Computed values

## hydroxylated α-Al2O3(0001) surface with 15.3 bridging OH groups per nm², O atom (in C6H17HfN2O; bonded to H and Hf; accepting an H bond from O) of the adsorbed product of the step O-Hf(NEtMe)3* + H2O → O-Hf(NEtMe)2(OH)* + HNEtMe (earlier: Hf(NEtMe)4 binds at O-H and loses NEtMe as HNEtMe), 0.73 nm⁻² coverage
PBEsol ΔSCF on r²SCAN+rVV10 geometries results
remark: not checked against measurements; the product may have lower forms
O 1s chemical shift referenced to the oxygen atom bonded to 2 H in the free H2O molecule: -4.71 eV

## α-cristobalite SiO2(101) with 4.9 single silanols per nm², Al atom (in C9H23Al2O2; bonded to 2 O and C, and to O of the surface) of the adsorbed product of the step O-SiMe3* + [AlMe2(OiPr)]2 → O-Al2Me3(OiPr)2* + SiMe4 (earlier: SiMe3(NMe2) binds at O-H and loses NMe2 as HNMe2), coverage 0.61 per nm²
r²SCAN+rVV10 results
remark: the product may have lower forms
internuclear distance of the aluminum-oxygen bond: 1.82 Å
internuclear distance of the aluminum-carbon bond: 1.95 Å
Al–O(surf) bond length: 1.72 Å
perpendicular height above the outermost heavy atom of the adsorbate-free substrate: 1.4 Å

## one Nb atom on a freestanding ML h-BN membrane with a single N-site vacancy (V_N), binding site reached from above the sheet
r²SCAN+rVV10 results
remark: this method missed its lab check
z (mid-plane of the sheet = 0): 1.85 Å

## gas-phase reaction Ru(chd)(CO)2 + SiH3OH → RuH(OSiH3)(chd)(CO)2, second reactant: a molecular model of a lone silanol, in its smallest model; surface modeled: silica; chd: 1,3-cyclohexadiene
transition-state theory with Eckart tunneling on PBE0-D3(BJ)//ωB97X-D3(BJ) results
remark: not checked against measurements
log10 of the high-pressure-limit rate constant (cm³ molecule⁻¹ s⁻¹) at 100 °C: -26.5
log10 of the high-pressure-limit rate constant (cm³ molecule⁻¹ s⁻¹) at 200 °C: -24.2
log10 of the high-pressure-limit rate constant (cm³ molecule⁻¹ s⁻¹) at 300 °C: -22.7
log10 of the high-pressure-limit rate constant (cm³ molecule⁻¹ s⁻¹) at 400 °C: -21.5

## pristine copper (111) surface, one impact of a neutral 25 eV Cl atom, 0° off-normal, 0 K slab, initial line of flight 0.71 and 1.90 Å from two Cu atoms of the top layer, depth z positive into the slab from the outermost host atom
r²SCAN molecular dynamics results
remark: one trajectory, not a mean
projectile kinetic energy Ek at time 37 fs: 4.62 eV
projectile kinetic energy Ek at time 48.5 fs: 6.14 eV
projectile kinetic energy Ek at time 70.6 fs: 5.52 eV
projectile kinetic energy Ek at time 94.6 fs: 4.60 eV
projectile kinetic energy Ek at time 107.4 fs: 4.20 eV
projectile kinetic energy Ek at time 134.7 fs: 3.67 eV

## underdense amorphous InGaZnO4 of density 5.24 g/cm³, Ga atom (bonded to 4 O; 2.68 Å from the defect) at an O vacancy holding two H (charge +2; as one H on metal and a hydroxyl; the missing O was bonded to 2 Ga and 1 Zn; nearest metals Ga at 1.8 Å, Zn at 2.0 Å, Ga at 2.7 Å, Zn at 3.1 Å and Zn at 3.6 Å)
r2SCAN results
remark: such values missed their lab check; a learned potential made the glass
⁷¹Ga quadrupole coupling constant (C_Q): 30.7 MHz
ηQ: 0.89

## gas-phase reaction Ga(iBu)3 → GaH(iBu)2 + Me2C=CH2
transition-state theory on r²SCAN-D4//PBE0-D3(BJ) results
remark: not checked against measurements
log10 of the high-pressure-limit rate constant in s⁻¹ at 200 °C: 0.6
log10 of the high-pressure-limit rate constant in s⁻¹ at 300 °C: 2.9
log10 of the high-pressure-limit rate constant in s⁻¹ at 400 °C: 4.5

## surface-bound cyclo-CH2CH2CH2CHCHCH on Si-terminated, (210)-oriented TiSi (unit cell with b < c < a)
RPBE//rev-vdW-DF2 results
remark: the same calculation in rev-vdW-DF2 missed its lab check
formation energy w.r.t. CH4(g) + H2(g): 6.85 eV

## O_S–V_S complex with both defects in the same S plane of free-standing monolayer 2H-MoS2
rev-vdW-DF2 results
remark: such values missed their lab check
(+1/0) charge transition level above the VBM: -0.25 eV
(+1/0) charge transition level below the CBM: 1.98 eV
(+1/0) transition level referenced to vacuum: -6.41 eV
(0/-1) charge transition level above the VBM: 1.61 eV
(0/-1) charge transition level below the CBM: 0.12 eV
(0/-1) transition level referenced to vacuum: -4.55 eV

## AlOF in amorphous form, ligand transfer F* + SiCl2(CH3)2 → Cl* + SiFCl(CH3)2, which hands Cl to a top Al atom (originally bonded to 4 F and 2 O), simulation cell with a 1.39 nm² cross-section parallel to the surface
HSE06-D3(BJ)//r²SCAN+rVV10 results
remark: not checked against measurements; one site of one small amorphous model; the starting site has a lower form
adsorption energy E_ads prior to reaction, with negative values for exothermic adsorption: -0.90 eV
reaction energy from the separated reactants to the separated products: -0.18 eV
reaction energy with products still adsorbed, relative to the separated reactants: -1.35 eV
desorption energy of the volatile product: 1.17 eV

## rutile-structured TiO2 with 2 aluminum substituted for titanium and 1 missing oxygen atom per 16 formula units, most stable candidate in the search, (100) layer of P1 symmetry locked in plane to the RuO2 lattice
r²SCAN+rVV10 results
remark: not checked against measurements; the rutile cell can't hold a distortion that may lower it
Ti effective coordination number: 5.2
max. Ti displacement from ideal site: 0.45 Å
max. O displacement from ideal site: 0.20 Å

## the reaction CH2C(O)CHCC(C)CC* → CHC(O)CHCC(C)CC* + H* on Ru(10-11)
rev-vdW-DF2 results
dTS(C-H), breaking bond: 1.60 Å
rigid-slab imaginary frequency at the first-order saddle point, given as a positive number: 956 cm⁻¹
net charge on the adsorbate at the saddle point (Bader partitioning): -2.15 e
ΔZPE‡ (forward): -0.15 eV

## monoclinic HfO2, F at the O position, on O bonded to 3 Hf at 2.08 Å on average, magnetization 0 μB per cell at charge +1 and 1 μB per cell at charge 0
HISS results
remark: such values missed their lab check
reorganisation energy λ for q = +1, starting at the q = 0 equilibrium geometry: 1.15 eV
Huang–Rhys S of the final charge state +1 after a vertical transition at the geometry of charge state 0: 29
energy of the effective phonon mode at charge +1, 1D configuration coordinate for the +1/0 transition: 34 meV
energy of the effective phonon mode at charge 0, 1D configuration coordinate for the +1/0 transition: 31 meV

## bare Mo(110), ordered monolayer of the phosphonic acid C6H6F9O3P (R-PO(OH)2 → RPO3H* + ½ H2, R = 1H,1H,2H,2H-perfluorohexyl), 2.86 molecules per nm², 1 per cell
optB88-vdW on rev-vdW-DF2 geometries results
remark: this kind of calculation missed its lab check; such changes were mostly too negative; noisy by about 0.05 eV
ΔΦ: -0.76 eV

## alpha-GeTe (R3m), O on Te's site
r²SCAN+rVV10 with HSE06 band edges results
remark: a lower state may be missing; a further charge may be stable; this method missed its lab check
lowest stable charge state: -2 e

## gas-phase DEA reaction ZrCl2(OH)2 + e⁻ → ZrCl(OH)2⁻ + Cl
B2GP-PLYP-D3(BJ)//ωB97X-D3(BJ) results
remark: not checked against measurements
minimum energy thermochemically required for the reaction at 0 K: 4.45 eV